Computed values

formula & space group & system & theory & surface energy [J m⁻²] \\
\hline
Ag6Al & R-3 & (0001) surface, 4.7 Å film & EAM (force field) & 0.93 \\